We ran r2SCAN+rVV10 on a short-circuited Rh(111)/Hf0.5Zr0.5O2(111)/Rh(111) capacitor with the film in the ferroelectric Pca2_1 phase (8 cation planes thick, ordered alloy, fcc Rh strained to fit the film, abrupt single-domain model, polarization counted from cubic fluorite, at the interface that the polarization points away from) (remark: not checked against measurements) and found that its areal density of contacts from the film's Hf to the electrode's Rh is 15.5 per nm², its shortest length of contacts from the film's Hf to the electrode's Rh is 2.94 Å and its mean length of contacts from the film's Hf to the electrode's Rh is 3.39 Å.